Formula; Symmetry; System; Method; Centre-to-centre vertical distance between the film's highest and lowest atoms other than hydrogen [Å]; Minimum pair distance r_min (H atoms omitted) [Å]
Si₅C; I-4m2, #119; (100) surface plane, 5.3 Å film, hydrogen-capped; DFT-PBEsol; 3.853; 1.897
diamond-cubic Ge; -; (111) surface plane, 9.8 Å film, hydrogen-capped; DFT-PBEsol; 7.264; 2.444
SnSi7; Cmm2; (010) surface, 4.8 Å film, hydrogen-capped; DFT-PBEsol; 3.493; 2.361
4H-SiC; -; (10-10) surface plane, 10.7 Å film, hydrogen-capped; DFT-PBEsol; 9.743; 1.874
zinc-blende SnC; F-43m, #216; (110) surface plane, 5.3 Å film, hydrogen-capped; DFT-PBEsol; 3.538; 2.156
SnSi2Ge3; Imm2; (010) surface, 18.2 Å film, hydrogen-capped; DFT-r2SCAN; 16.36; 2.384
SnSiGe₂; I-42d, #122; (110) surface plane, 8.4 Å film, hydrogen-capped; DFT-r2SCAN; 6.361; 2.375
R8 Si; -; (10-11) surface plane, 15.1 Å film, hydrogen-capped; DFT-PBE; 14.09; 2.326
GeSi2; C2/m; (001) surface, 10.0 Å film, hydrogen-capped; DFT-PBEsol; 9.692; 2.344
SiSn; Imm2, #44; (010) surface plane, 7.4 Å film, hydrogen-capped; DFT-r2SCAN; 4.908; 2.371
SiGe; Pmm2, #25; (010) surface plane, 13.9 Å film, hydrogen-capped; DFT-PBE; 11.89; 2.361
Si₃GeSn₂; P3m1, #156; (11-20) surface plane, 8.4 Å film, hydrogen-capped; DFT-PBE; 6.521; 2.380
Sn; Ia-3, #206; (110) surface plane, 11.2 Å film, hydrogen-capped; DFT-PBEsol; 10.77; 2.790
SnGe; P-6m2; (0001) surface, 14.1 Å film, hydrogen-capped; DFT (LDA); 11.16; 2.451
SnGe₃; Pmn2₁, #31; (100) surface plane, 4.2 Å film, hydrogen-capped; DFT-PBE; 2.132; 2.455
C; Fd-3m; (110) surface, 3.8 Å film, hydrogen-capped; DFT-PBEsol; 2.467; 1.520
SnGeSi; Ima2; (100) surface, 8.2 Å film, hydrogen-capped; DFT-PBEsol; 6.440; 2.347
GeSi₃; C2/m, #12; (001) surface plane, 13.4 Å film, hydrogen-capped; DFT-PBE; 12.07; 2.372
Ge₃Si; P-4m2, #115; (100) surface plane, 5.9 Å film, hydrogen-capped; DFT-PBEsol; 3.941; 2.390
SnGe₄Si; P3m1, #156; (11-20) surface plane, 8.3 Å film, hydrogen-capped; DFT-PBE; 6.539; 2.413
Sn₂SiGe₃; P3m1, #156; (11-20) surface plane, 8.4 Å film, hydrogen-capped; DFT-PBEsol; 6.463; 2.394
SnSi₂; I-4m2, #119; (100) surface plane, 8.3 Å film, hydrogen-capped; DFT-PBE; 6.298; 2.362
Si₂GeSn; Pmma, #51; (100) surface plane, 8.0 Å film, hydrogen-capped; DFT (LDA); 6.412; 2.338
GeSiC₂; R3m, #160; (11-20) surface plane, 7.9 Å film, hydrogen-capped; DFT-PBEsol; 6.395; 1.870